DFT results

crystal	space group	theory	result
CaSn3Se2S2	P4/mmm	DFT-PBE	shear modulus (Hill average) 28.99 GPa; Young's modulus (Hill average) 73.41 GPa
Hf2Se3S	P-3m1	MACE-MPA-0+D3(BJ) (machine-learned potential)	shear modulus (Hill average) 28.67 GPa; Young's modulus (Hill average) 68.80 GPa; elastic constant C11 124.2 GPa; elastic constant C12 18.70 GPa; elastic constant C13 10.58 GPa; elastic constant C33 49.75 GPa
GdCo3Ni2	P6/mmm	PET-OMat-S (machine-learned potential)	shear modulus (Hill average) 58.33 GPa; Young's modulus (Hill average) 152.7 GPa; elastic constant C11 206.4 GPa; elastic constant C12 106.0 GPa; elastic constant C13 83.29 GPa; elastic constant C33 242.2 GPa
Ag2CuSn	Pmm2	MACE-MPA-0 (machine-learned potential)	shear modulus (Hill average) 19.82 GPa; Young's modulus (Hill average) 54.55 GPa; Poisson's ratio (Hill average) 0.376